DFT results

vertical gallium germanium telluride/GeBi₂Te₄ heterostructure of monolayers by HSE06 with r²SCAN's spin-orbit shift → calculated energy gap of GaGeTe 1.58 eV